- HfAs in No. 160: PBEsol product of resistivity and electron mean free path along the c direction 80.58 10⁻¹⁶ Ω m²
- Sc3Pt2Mg in No. 123: r2SCAN product of resistivity and electron mean free path along the c direction 23.96 10⁻¹⁶ Ω m²